When O interstitial defect in amorphous InGaZnO4, cooling rate = 3 K/ps (charge 0, as a peroxide ion, with O bonded to Zn at 2.08 Å, Ga at 2.20 Å, Zn at 2.21 Å, and O bonded to Ga at 1.93 Å, In at 2.20 Å) is calculated with r²SCAN (remark: a learned potential made the glass), the length of the O-O bond is 1.486 Å, the wavenumber of the highest harmonic normal mode of the defect in a frozen host is 865 1/cm and the average partial charge of that oxygen from Bader analysis is -0.71 e.